[GGA-PBEsol] Sc6Sb3AsSe2 [C2/m]: electronic DOS in a window of about ±0.4 eV centered on the Fermi energy = 0.401 states/eV per atom, Voigt–Reuss–Hill shear modulus = 48.19 GPa, Young's modulus E in the Hill approximation = 120.5 GPa, ν_VRH = 0.250, vL (polycrystal) = 5.143 km s⁻¹, aggregate shear-wave velocity VS = 2.970 km s⁻¹
[OFR2] Sr4Mg2In6Al7Cd [P-42m], far pair: electronic DOS in a window of about ±0.4 eV centered on the Fermi energy = 0.281 states/eV per atom
[r²SCAN] Ti6C5O [C2/m, No. 12]: electronic DOS in a window of about ±0.4 eV centered on the Fermi energy = 0.262 states/eV per atom
[GGA-PBEsol] Ti2CoAl2 [I4mm, No. 107], neutral Ti antisite on the Co site, cell size N_atoms = 25: electronic DOS in a window of about ±0.4 eV centered on the Fermi energy = 0.883 states/eV per atom
[GGA-PBEsol] Ti4Zr2C5 [R-3m, No. 166], neutral Ti antisite on the Zr site, cell size N_atoms = 33: electronic DOS in a window of about ±0.4 eV centered on the Fermi energy = 0.475 states/eV per atom
[r2SCAN+D3(BJ)] Pt2SSe2Te [Pm, No. 6]: electronic DOS in a window of about ±0.4 eV centered on the Fermi energy = 0.232 states/eV per atom
[GGA-PBEsol] ScRh3Si7 [R-3c, No. 167], Sn at the Si position (9-fold site), 1/28 substitution: electronic DOS in a window of about ±0.4 eV centered on the Fermi energy = 0.219 states/eV per atom
[GGA-PBEsol] Ti2TaNbC4 [R-3m, No. 166]: electronic DOS in a window of about ±0.4 eV centered on the Fermi energy = 0.300 states/eV per atom
[GGA-PBEsol] Ti3HfCN3 [Amm2, No. 38], Zr at the Ti position (next to 1 C and 5 N), doped with 8.33% zirconium: electronic DOS in a window of about ±0.4 eV centered on the Fermi energy = 0.345 states/eV per atom
[GGA-PBEsol] Sr4ScTi3O12 [Im-3m, No. 229], neutral Sr antisite on the Ti site, cell size N_atoms = 40: electronic DOS in a window of about ±0.4 eV centered on the Fermi energy = 0.468 states/eV per atom
[optB88-vdW] Ag5InSn [P4/mmm, No. 123], Sb at the Sn position, 1/4 substitution: electronic DOS in a window of about ±0.4 eV centered on the Fermi energy = 0.342 states/eV per atom
[r2SCAN+rVV10] La8AgSn2 [C2/m, No. 12]: electronic DOS in a window of about ±0.4 eV centered on the Fermi energy = 1.089 states/eV per atom
[GGA-PBEsol] Ru3Rh4Co7 [P3m1], Mn substituting for Co (site 1 of 7), 14.3% Mn: electronic DOS in a window of about ±0.4 eV centered on the Fermi energy = 1.209 states/eV per atom, spin polarization ratio near the Fermi energy = -3.62 %, net spin magnetization integrated over the cell = 7.601 μ_B, max. atomic spin moment ms = 1.685 μ_B
[SG4] hexagonal WC, Se at the C position, 1/18 substitution: electronic DOS in a window of about ±0.4 eV centered on the Fermi energy = 0.123 states/eV per atom
[SCAN+rVV10] ZrTa4C5 [I4/mmm, No. 139], Ti at the Ta position (site 2 of 2), 1/20 substitution: electronic DOS in a window of about ±0.4 eV centered on the Fermi energy = 0.286 states/eV per atom
[WC] Zr2PtAu3 [P4mm], Mo substituting for Zr (next to 6 Au and 4 Pt), 1 in 8: electronic DOS in a window of about ±0.4 eV centered on the Fermi energy = 0.491 states/eV per atom, spin polarization ratio near the Fermi energy = 4.88 %, net spin magnetization integrated over the cell = 0.857 μ_B, max. atomic spin moment ms = 0.934 μ_B
[GGA-PBEsol] PtPd12Bi3 [P4/mmm, No. 123], neutral Pt antisite on the Bi site (site 2 of 2), cell size N_atoms = 32: electronic DOS in a window of about ±0.4 eV centered on the Fermi energy = 0.955 states/eV per atom
[r²SCAN] ZrCu4Al [F-43m, No. 216]: electronic DOS in a window of about ±0.4 eV centered on the Fermi energy = 0.517 states/eV per atom
[LDA] LaMn2Al2C [P4/mmm, No. 123], neutral Al interstitial, cell size N_atoms = 24: electronic DOS in a window of about ±0.4 eV centered on the Fermi energy = 0.664 states/eV per atom, spin polarization ratio near the Fermi energy = -5.81 %, net spin magnetization integrated over the cell = 5.873 μ_B, max. atomic spin moment ms = 1.437 μ_B
[MS-PBEl] Mg3Cd5Si4 [P-43m, No. 215]: electronic DOS in a window of about ±0.4 eV centered on the Fermi energy = 0.141 states/eV per atom, formation energy referenced to the Fm-3m phases of Mg2Si and Cd2Si = -16.96 meV atom⁻¹
[r²SCAN] Ta3GeN [Cmcm, No. 63], Bi at the Ge position, 1/6 substitution: electronic DOS in a window of about ±0.4 eV centered on the Fermi energy = 0.405 states/eV per atom
[HSE06] GdPdIn [P31m, No. 157]: electronic DOS in a window of about ±0.4 eV centered on the Fermi energy = 0.477 states/eV per atom, spin polarization ratio near the Fermi energy = -4.15 %, max. atomic spin moment ms = 7.198 μ_B
[r²SCAN] TiRh2Ni [P4/mmm, No. 123], Al at the Ni position, 1/8 substitution: electronic DOS in a window of about ±0.4 eV centered on the Fermi energy = 0.796 states/eV per atom
[HSE06] LaYNi4Ga2 [P-6m2, No. 187]: electronic DOS in a window of about ±0.4 eV centered on the Fermi energy = 0.480 states/eV per atom